Calculated properties

CaHI, Sr_Ca in a sheet, 12.5% Sr substitution
functional: HSE12
VBM depth below vacuum: 7.39 eV

Ta₂Fe₃Ga (space group P6₃/mmc, #194), (101̄0) face, slab thickness = 12.5 Å
functional: HSEsol
theoretical bandgap: 0.00 eV

Sc5Si3 (space group P63/mcm), Ni substituting for Si, 1 in 12
functional: GGA-PBEsol
density of states within about 0.4 eV of the Fermi energy: 0.779 states/eV per atom

Rh2In3, (0001) film, about 11 Å thick, with Al for the outermost In
functional: GGA-PBEsol
density of states within about 0.2 eV of the Fermi energy: 0.531 states/eV per atom

Ti₂Ge (space group I4/mcm, #140), (101) face, slab thickness = 15.6 Å
functional: HISS
theoretical bandgap: 0.00 eV

WPt3Cu2 (space group P4/mmm), (101) surface, 5.4 Å film
functional: r2SCAN meta-GGA
theoretical bandgap: 0.00 eV

Li₂PbO₃ (space group C2/c, #15), (010) face, slab thickness = 4.6 Å
functional: HSEsol
theoretical minimum direct energy gap: 2.799 eV

Al5P2Sb3 (space group I-4m2), neutral Al-on-Sb antisite (site 2 of 2), 50-atom cell, from the pure elements
functional: GGA-PBEsol
formation enthalpy: 2.59 eV

YAu₂GaAl (space group P4/nmm, #129), V_Y⁰, 30-atom host supercell, chemical potentials taken from the elemental phases
functional: HSE06 hybrid DFT
remark: doubtful: it includes the strain energy of another functional's geometry
formation enthalpy: 3.95 eV

Ba₅Bi₃ (space group P6₃/mcm, #193), Pb_Bi, sublattice concentration 1/12
functional: r2SCAN meta-GGA
density of states within about 0.4 eV of the Fermi energy: 0.362 states/eV per atom

MoPt6Pd (space group P4/mmm), Cu substituting for Pt (next to 4 Pd and 8 Pt), 1 in 24
functional: r2SCAN meta-GGA
energy of substitution: 0.15 eV

IrRhIn2 (space group Fm-3m), (110) surface, 4.5 Å film
functional: r2SCAN meta-GGA
average nearest-neighbor distance: 2.769 Å
geometric slab thickness excluding atomic radii: 2.616 Å
minimum atomic pair distance r_min: 2.764 Å